Simulation summary

an O vacancy near the interface of amorphous SiO2 on amorphous InGaZnO4 (model 2), 5.4 Å into the amorphous SiO2 from interface 1, total charge 0, reaction: Si-Si + a free H atom → Si• + H-Si, or a bridge of H / RPBE (remark: one path at one site in one model; not checked against measurements) / energy of the final state relative to the neutral site alone and a free H atom: -0.80 eV